Calculated properties

According to LDA, a neutral S-site vacancy in UAsS (space group P4/nmm) (24 atoms per supercell) has a density of states N(E) averaged over approximately E_F ± 0.4 eV of 1.873 states/eV per atom, a spin polarization around the Fermi energy of 58.77 %, a total spin magnetic moment of the cell of 17.08 μB and a largest on-site spin moment of 1.828 μB.

According to PBEsol, MnPt3Ni8 (space group P2/m) has a density of states N(E) averaged over approximately E_F ± 0.4 eV of 1.424 states/eV per atom, a spin polarization around the Fermi energy of -30.79 % and a largest on-site spin moment of 3.171 μB.

At the PBEsol level, Pt substituting for Pd in Ir5Pd (space group P-3m1) (25% Pt-doped) shows a density of states N(E) averaged over approximately E_F ± 0.4 eV of 1.019 states/eV per atom.

According to r²SCAN, Cd substituting for Hg in Rb2NaHgF6 (space group Fm-3m) (1-in-4 replacement) (remark: doubtful: the cells may differ in a second way, such as a distortion that only some of them made, so their differences needn't come from the stated change) has a density of states N(E) averaged over approximately E_F ± 0.4 eV of 0.492 states/eV per atom.

According to r2SCAN+D3(BJ), a neutral S interstitial in TiSnTaS6 (space group Cm) (27-atom cell) has a density of states N(E) averaged over approximately E_F ± 0.4 eV of 0.353 states/eV per atom.

At the HSE06 level, a neutral Au-on-Mg antisite defect in Mg2Au3Ag4 (space group C2/m) (36 atoms per supercell) shows a density of states N(E) averaged over approximately E_F ± 0.4 eV of 0.237 states/eV per atom.

At the HSEsol level, Pd3Pb2Te2 (space group Pmmn) shows a density of states N(E) averaged over approximately E_F ± 0.4 eV of 0.247 states/eV per atom.

According to r2SCAN+SOC, a neutral Se-on-Mo antisite defect (site 2 of 3) in TaMo3Se7Te (space group P3m1) (36 atoms per supercell) has a density of states N(E) averaged over approximately E_F ± 0.4 eV of 0.298 states/eV per atom.